{"compound": "Ag5RhPt2", "space_group": "P3m1", "method": "MACE-MPA-0 (machine-learned potential)", "shear modulus (Hill average) [GPa]": 40.82, "Young's modulus (Hill average) [GPa]": 110.4, "elastic constant C11 [GPa]": 208.4, "elastic constant C12 [GPa]": 110.1, "elastic constant C13 [GPa]": 73.36, "elastic constant C33 [GPa]": 195.6}
{"compound": "h-ZrRuP", "space_group": "P-62m", "method": "r²SCAN", "volume [Å³ per atom]": 15.2}